6H-ZnS (space group P6_3mc), Pt_Zn defect (site 1 of 3), 16.7% Pt doping by PBEsol+SOC => theoretical gap between the highest occupied and lowest unoccupied levels 0.000 eV
trigonal ordered InP0.5As0.25Sb0.25 (space group P3m1) by DFT (r2SCAN) => theoretical gap between the highest occupied and lowest unoccupied levels 0.000 eV
GaAlSb2 (space group Pca21) by hybrid DFT (HSE06) => theoretical gap between the highest occupied and lowest unoccupied levels 0.156 eV
Sn4Ge9Si3 (space group P1), P substituting for Ge (site 7 of 9), 1 in 18 by hybrid DFT (HSE06) => theoretical gap between the highest occupied and lowest unoccupied levels 0.000 eV
hexagonal WSSe (space group P-6m2), Bi_Se defect, 25% Bi doping by HSE06+D3(BJ) => theoretical gap between the highest occupied and lowest unoccupied levels 0.000 eV
CsCeS2 (space group R-3m), Se substituting for S, 1 in 14 by PBE0 => theoretical gap between the highest occupied and lowest unoccupied levels 3.115 eV, total spin magnetic moment of the cell 7 μB, maximum site-projected spin moment 0.983 μB
monoclinic ZrVO4 (space group P2/c) by PBE0 => theoretical gap between the highest occupied and lowest unoccupied levels 3.150 eV, maximum site-projected spin moment 0.833 μB
tetragonal ordered In0.5Al0.5P0.25As0.75 (space group P-4m2), Sn_P defect, on 1 of 4 sublattice sites by r2SCAN+rVV10 => theoretical gap between the highest occupied and lowest unoccupied levels 0.000 eV
tetragonal WMn2Si (space group P4/mmm), Ga_Si defect, on 1 of 8 sublattice sites by SCAN+rVV10 => theoretical gap between the highest occupied and lowest unoccupied levels 0.000 eV
ilmenite NiTiO3 (space group R-3), Mo substituting for Ni, 1 in 8 by hybrid DFT (HSE06) (remark: not the ground state) => theoretical gap between the highest occupied and lowest unoccupied levels 0.000 eV, total spin magnetic moment of the cell 16 μB
InGa4AlSb6 (space group P2) by PBEsol+D3 => theoretical gap between the highest occupied and lowest unoccupied levels 0.055 eV
monoclinic Cd3SSeTe (space group Cc), Bi_Te defect, on 1 of 6 sublattice sites by r2SCAN+D3(BJ)-ATM => theoretical gap between the highest occupied and lowest unoccupied levels 0.000 eV